Computed values

Compound & Symmetry & Case & Functional & Formation energy E$_{f}$ [eV] \\
\hline
Pb3SnSe2Te2 & R3m & neutral Te vacancy (next to 6 Pb), 32-atom cell, from the pure elements & GGA-PBEsol & 2.01 \\